Computed values

compound; space group; method; net magnetic moment μ [Bohr magnetons per atom]
NiTe; F-43m; r²SCAN+rVV10; 0.00
MgLaSiB₃; I4/mmm; DFT (r2SCAN); 0.00
Bi₃Pt₂Ba₃; Cm; DFT (r2SCAN); 0.00
LaAu5In; I-4m2; DFT (r2SCAN); 0.00
CsPN₂; Cmce; DFT (r2SCAN); 0.00
K₂RbF₇; C2/m; r²SCAN+rVV10; 0.00
Ni₄H₃; I4̄2m; DFT (r2SCAN); 0.00
GaAgTl₂F₆; Fm3̄m; DFT (r2SCAN); 0.00
ZnBeSe₄C₄N₄; P2₁; DFT (r2SCAN); 0.00
Al₂Pt₂NiSr; Cmmm; DFT (r2SCAN); 0.00
sodium tetrafluoroberyllate; Fddd; DFT (r2SCAN); 0.00
MgB12C2; Imma; DFT (r2SCAN); 0.00
Pb₂SbI; R3̄m; r²SCAN+rVV10; 0.00
strontium oxide; P6₃/mmc; DFT (r2SCAN); 0.00
Ti₂CaBaO₆; R3; DFT (r2SCAN); 0.00
KLiO2; P63/mmc; r²SCAN+rVV10; 0.00
Al₂Rh₃La; P6/mmm; DFT (PBE); 0.00
B2 IrSc; -; DFT (r2SCAN); 0.00
R-niobium(V) oxide; -; r²SCAN+rVV10; 0.00
Os₄La₃Ge₁₆; I4/mmm; DFT (r2SCAN); 0.00
MgAgAs-type PbAuY; -; DFT (r2SCAN); 0.00
ScSO₄Cl; P4/nmm; r²SCAN+rVV10; 0.00
Hf₂N₂Te; P3̄m1; DFT (r2SCAN); 0.00
BaGa2Cl4; P4/mmm; r²SCAN+D3; 0.00
cesium metatitanate; Cmce; r²SCAN+rVV10; 0.00
TaCaN₂; R3̄m; DFT (r2SCAN); 0.00
ZnLi₃Si₂; R3m; DFT (r2SCAN); 0.00
Co₂ReVB₂; Pmn2₁; DFT (r2SCAN); 0.00
thorium nitride iodide; P4/nmm; rev-vdW-DF2; 0.00
ruthenium tetroxide; R3c; r²SCAN+rVV10; 0.00
boron trioxide; P3₂; DFT (r2SCAN); 0.00
Ga₅Zn₆Ca₃; Immm; DFT (r2SCAN); 0.00